First-principles data

Calculations on Ca3Nb6O11 (P-3m1, trigonal) with r²SCAN+rVV10 yield a highest AO figure of merit for longitudinal acoustic waves of 1.50 10⁻¹⁵ s³/kg, a largest Brillouin scattering figure of merit n⁷p²/ρv of 161 10⁻⁹ m² s/kg, a mean refractive index change per unit pressure of 2.34 10⁻³ per GPa and a highest photoelastic stress coefficient of 6.12 per TPa. With r²SCAN+rVV10, we obtain for orthorhombic InS a highest AO figure of merit for longitudinal acoustic waves of 398.60 10⁻¹⁵ s³/kg, a largest Brillouin scattering figure of merit n⁷p²/ρv of 5108 10⁻⁹ m² s/kg, a mean refractive index change per unit pressure of 88.63 10⁻³ per GPa and a highest photoelastic stress coefficient of 41.2 per TPa. Calculations on In4AsP3 (P-43m, cubic) with r²SCAN+rVV10 yield a highest AO figure of merit for longitudinal acoustic waves of 64.62 10⁻¹⁵ s³/kg, a largest Brillouin scattering figure of merit n⁷p²/ρv of 1647 10⁻⁹ m² s/kg, a mean refractive index change per unit pressure of -27.93 10⁻³ per GPa and a highest photoelastic stress coefficient of 22.68 per TPa. With r²SCAN+rVV10, we obtain for SrTa2O6 (C2/c, monoclinic) a highest AO figure of merit for longitudinal acoustic waves of 2.57 10⁻¹⁵ s³/kg, a largest Brillouin scattering figure of merit n⁷p²/ρv of 151.1 10⁻⁹ m² s/kg, a mean refractive index change per unit pressure of 3.49 10⁻³ per GPa and a highest photoelastic stress coefficient of 12.1 per TPa.